First-principles data

BaSr2CdGe4Si (space group Cm); BLYP (remark: doubtful: it includes the strain energy of another functional's geometry); enthalpy of mixing ΔH_mix from the Cm end members Sr3CdGe4Si and Ba3CdGe4Si 7.724 meV atom⁻¹